{"compound": "a-InGaZnO4 (cooling rate 270 K/ps)", "system": "O atom (bonded to 2 In, 1 Ga and 1 Zn; 3.49 Å from the defect) at interstitial H (charge +1; as a hydroxyl; nearest metals Ga at 2.4 Å, In at 2.6 Å, In at 2.8 Å, Zn at 2.9 Å and Ga at 3.1 Å)", "method": "DFT (r2SCAN)", "remark": "not checked against measurements; a learned potential made the glass; without the cell's charged background, about 0.2 eV higher per unit of positive charge; with the core hole its sign may differ", "initial-state O 1s binding-energy shift (relative to its element's mean in the defect-free film) [eV]": 0.27, "initial-state O 1s binding-energy shift (relative to the same atom without the defect) [eV]": 0.12}